the reaction C2H5* → C2H4* + H* on Pt(111)
functional: optB88-vdW//rev-vdW-DF2
remark: the same calculation in rev-vdW-DF2 missed its lab check
ETS − EIS, with the adsorbed reactant as initial state: 0.73 eV

electron-attachment-induced cleavage of vapor-phase InFI into neutral InI and the atomic fluorine anion
functional: ωB97M-V//ωB97X-D3(BJ)
remark: not checked against measurements
thermodynamic threshold (T = 0 K): -0.44 eV

α-quartz SiO2 (P3221), C on Si's site next to Mg on Si's site, charge -1, spin 1/2, about C1 symmetry, nucleus: Mg with 4 O at 1.87 to 2.00 Å, part of the defect, 3.67 Å from the atom with the most spin
functional: PBEsol on HSE06 geometries
remark: the isotropic part lacks core polarization
²⁵Mg isotropic hyperfine coupling constant: 0.53 MHz
magnesium-25 anisotropic HFCC b defined by A∥ = a_iso + 2b: -0.08 MHz

adsorbed SiF2I2 on Ni/Si-terminated NiSi(111)
functional: RPBE//rev-vdW-DF2
remark: the same calculation in rev-vdW-DF2 missed its lab check
binding energy to the surface (negative if bound): 0.24 eV
formation energy relative to HF(g), SiH4(g), HI(g) and H2(g): -3.13 eV

originally adsorbate-free Ge(100) with buckled dimer rows in p(2×2) order, with 3.1 H nm⁻² added by adsorption, 1.28 nm² supercell
functional: r²SCAN+rVV10
total number of ruptured back bonds in the cell: 0.0

TiAl (P4/mmm, No. 123), S at a vacancy trap on the Al sublattice, S coordinated by 8 Ti and 4 Al
functional: r²SCAN+rVV10 on rescaled r²SCAN geometries
remark: not checked against measurements; run without spin, though r2SCAN would give the crystal moments
binding energy of interstitial sulfur to the vacancy excluding ZPE (positive for attraction): 3.33 eV
trapping energy of interstitial sulfur at the vacancy (positive if trapping is favourable, including r2SCAN zero-point energy): 3.38 eV

reaction Ti(CH3NCH2)(N(CH3)2)* → Ti(N(CH3)2)* + CH3NCH2* on Al-terminated Al3Ti(110)
functional: rev-vdW-DF2
remark: the program warned about an electronic state
titanium-nitrogen distance in the activated complex (bond being broken): 3.71 Å
magnitude of the imaginary frequency at the transition state in the rigid-slab approximation: 83 cm⁻¹
net charge on the adsorbate at the saddle point (Bader partitioning): -1.43 e
change in forward activation energy on including zero-point energy: -0.01 eV

bare CoSi2(111), ending in a Si-Co-Si trilayer, surface Si atom (bonded to 3 Co and 2 Si, and to F of the adsorbate; 0.1 Å below the adsorbate-free surface's top heavy atom) beside reacted MoF6 (split into F4Mo (on Co and Si) and 2 × F (on Si)), coverage 0.91 per nm²
functional: r²SCAN on r²SCAN+rVV10 geometries
remark: other products may be lower
ground-state partial charge on Si from Bader analysis: 1.10 e
Bader atomic charge q(Si) in the core-hole final state, hole charge counted: 0.36 e

ordered Hf0.5Zr0.5O2 (Pc, No. 7), Co_i diffusion, an ordered alloy, path: the lowest for long-range travel along one line, charge 0
functional: DFT-HSE06
remark: a rival form or path lies close; not checked against measurements
ΔVm (> 0 if the migration barrier rises under compression): 5.7 Å^3

the aqueous cleavage of the Si-O bond of Si(OH)3-OH by HF, 1 further explicit water, etchant at 1 mol/L, an alternative to the lowest path found, associative path
functional: ωB97M-V/SMD//B3LYP-D4
remark: this method missed its lab check
effective activation Gibbs energy at 25 °C (maximum rise above the lowest preceding minimum, reactants included): 79.0 kJ mol⁻¹

bare TiN(100) surface, acetic acid adsorbed, surface cell area 1.16 nm²
functional: r²SCAN+rVV10
remark: its electronic state is in doubt
nearest-neighbour distance from the molecule's O to surface Ti: 2.17 Å
nearest-neighbour distance from the molecule's H to surface N: 1.56 Å
maximum O-H bond strain in the molecule on adsorption: 9 %
adsorbate net charge from Bader analysis: -0.11 e

diamond cubic Si (Fd-3m, No. 227), substitutional scandium atom, M_tot = 0 μ_B at q = +1, M_tot = 1 μ_B at q = 0, metastable state at q = +1
functional: DFT-HSE06
remark: a lower electronic state was found; one charge would lose its carrier to a band; one vibration describes it poorly; such values missed their lab check
Huang–Rhys factor on the q = +1 potential energy surface, starting from the q = 0 structure: 15
effective phonon frequency ħΩ for charge state +1 in the +1/0 configuration coordinate diagram: 13 meV
Huang–Rhys factor on the q = 0 potential energy surface, starting from the q = +1 structure: 20
effective phonon frequency ħΩ for charge state 0 in the +1/0 configuration coordinate diagram: 11 meV
PL FWHM (0 K, electron capture, initial charge +1): 0.07 eV